DFT results

- orthorhombic chromium monoboride: DFT (LDA) electronic DOS in a window of about ±0.2 eV centered on the Fermi energy 0.671 states/eV per atom, average Fermi velocity 3.392 10⁵ m/s
- MoGe2 (space group Pnma), (001) surface, 8.5 Å film: DFT-PBE electronic DOS in a window of about ±0.2 eV centered on the Fermi energy 0.480 states/eV per atom
- CsCl-type RuSi (space group Pm-3m), (110) surface, 8.2 Å film: DFT (LDA) electronic DOS in a window of about ±0.2 eV centered on the Fermi energy 0.491 states/eV per atom
- NiIn₂(101) surface (space group I4/mcm, No. 140), slab thickness = 6.3 Å: DFT-PBE (remark: doubtful) electronic DOS in a window of about ±0.2 eV centered on the Fermi energy 0.620 states/eV per atom
- AuIn₄(100) surface (space group C2/m, No. 12), slab thickness = 9.1 Å: AM05 electronic DOS in a window of about ±0.2 eV centered on the Fermi energy 0.305 states/eV per atom
- hcp nickel(10-10) surface (space group P6₃/mmc, No. 194), slab thickness = 4.3 Å: DFT-PBE electronic DOS in a window of about ±0.2 eV centered on the Fermi energy 2.085 states/eV per atom, spin polarization ratio near the Fermi energy -82.50 %, maximum local spin moment 0.747 μB
- LiPd₂Sn(110) surface (space group Fm-3m, No. 225), slab thickness = 6.6 Å: DFT (r2SCAN) electronic DOS in a window of about ±0.2 eV centered on the Fermi energy 0.412 states/eV per atom
- ZrN (space group P63/mmc): DFT (r2SCAN) electronic DOS in a window of about ±0.2 eV centered on the Fermi energy 0.251 states/eV per atom, average Fermi velocity 4.766 10⁵ m/s
- Si₃C (space group R3m, No. 160): DFT (r2SCAN) electronic DOS in a window of about ±0.2 eV centered on the Fermi energy 0.155 states/eV per atom, average Fermi velocity 6.436 10⁵ m/s
- Co₂NiSi₆(11-20) surface (space group P-3m1, No. 164), slab thickness = 5.7 Å: DFT (r2SCAN) electronic DOS in a window of about ±0.2 eV centered on the Fermi energy 0.493 states/eV per atom
- ZrTi₂N₃(10-10) surface (space group P-3m1, No. 164), slab thickness = 5.3 Å: DFT-PBEsol electronic DOS in a window of about ±0.2 eV centered on the Fermi energy 0.539 states/eV per atom
- L12 AuAg₃(111) surface (space group Pm-3m, No. 221), slab thickness = 7.2 Å: DFT-PBE (remark: doubtful) electronic DOS in a window of about ±0.2 eV centered on the Fermi energy 0.496 states/eV per atom